Computed values

Q: What does SevenNet-0 (machine-learned potential) give for Ga3AlN3As (Pm) (+1.2% biaxial strain in the (001) plane) (remark: without LO-TO splitting)?
A: The top zone-centre optical mode is 505 cm⁻¹.